[r²SCAN+rVV10] CaCdBr4 in C2/m: theoretical VBM–CBM gap = 3.58 eV
[r2SCAN] rhodium(III) oxide(II): theoretical VBM–CBM gap = 0.98 eV [measured: Rh2O3 (I, R-3c): band gap 1.4 eV]
[r2SCAN] Al2Cu4ZrSc in P4/mmm: theoretical VBM–CBM gap = 0.00 eV
[HSE06] MnGe5Cl12 in C2/m: theoretical VBM–CBM gap = 3.49 eV